P-4m2 InAlP<sub>2</sub> doped with 6.8×10^20 cm^-3 Se on P sites (3.12% substitution), ordered alloy, periodically repeated neutral dopants, lattice constants fixed at the undoped r2SCAN values, no SOC by TASK on r2SCAN geometries (remark: not checked against measurements) -> energy of the conduction valley at 0.21 of the way from Γ to Z relative to the band edge in the undoped host 0.108 eV, Δ(E<sub>valley</sub> − E<sub>CBM</sub>) on doping for the conduction valley at fraction 0.21 from Γ toward Z 0.004 eV, undoped-host energy of the conduction-band valley at R measured from the conduction band minimum 0.103 eV, variation with doping of E<sub>c</sub>,R − E<sub>CBM</sub> -0.014 eV
InAlP<sub>2</sub> (P-4m2) doped with tin to 3.4×10²⁰ cm⁻³ (3.12% of the indium sites), ordered alloy, periodically repeated neutral dopants, lattice constants fixed at the undoped r2SCAN values, no SOC by LAK on r2SCAN geometries (remark: not checked against measurements; its carriers are neither clearly free nor bound) -> energy of the conduction valley at 0.21 of the way from Γ to Z relative to the band edge in the undoped host 0.137 eV, undoped-host energy of the conduction-band valley at R measured from the conduction band minimum 0.323 eV, variation with doping of E<sub>c</sub>,R − E<sub>CBM</sub> 0.031 eV